PET-OMat-S (machine-learned potential) run on tetragonal HfO2, Cu dopant on a Hf site, 1/8 substitution finished: substitution energy = 11.80 eV
revTPSS run on RuCu2Al6 (No. 164), Pd dopant on a Cu site, 1/8 substitution (remark: doubtful: it includes the strain energy of another functional's geometry) finished: substitution energy = -1.23 eV
DFT (r2SCAN) run on Be4NiSi (No. 216), Ge dopant on a Be site, 1/16 substitution (remark: doubtful: it includes the strain energy of another functional's geometry) finished: substitution energy = 2.75 eV
DFT (r2SCAN) run on ThCr2Si2-type BaRu2As2, P dopant on an As site, 1/10 substitution (remark: doubtful: it includes the strain energy of another functional's geometry) finished: substitution energy = -0.64 eV
MS2 run on GaAl2PAs2 (No. 156), Si dopant on an As site (next to 4 Al), 1/8 substitution (remark: doubtful: it includes the strain energy of another functional's geometry) finished: substitution energy = 2.29 eV
DFT (r2SCAN) run on SnGe5Si2 (No. 156), Tl dopant on a Sn site, 1/4 substitution finished: substitution energy = 0.72 eV
DFT (PBEsol) run on CuGaI4 (No. 82), Sn dopant on a Ga site, 1/5 substitution (remark: doubtful: it includes the strain energy of another functional's geometry) finished: substitution energy = 1.14 eV
DFT (PBEsol) run on IrO2 (No. 136), Al dopant on an Ir site, 1/8 substitution finished: substitution energy = -5.56 eV
DFT-LDA run on Al2O3 (R3m), Zn substituting for Al (6-fold site), 1 in 14 (remark: doubtful: it includes the strain energy of another functional's geometry) finished: substitution energy = 5.52 eV
DFT (PBE) run on Cu2InGaSe4 (I-4), Hg substituting for Ga, 1 in 4 finished: substitution energy = 1.23 eV
PET-OMat-S (machine-learned potential) run on CoAgAl2 (No. 123), Au dopant on an Ag site, at a (001) biaxial strain of -3% (ordered structure's axes), site fraction 1/8 finished: substitution energy = -0.54 eV
SevenNet-l3i5 (machine-learned potential) run on InAlTe3 (No. 148), Sn dopant on an Al site, 1/6 substitution finished: substitution energy = 0.61 eV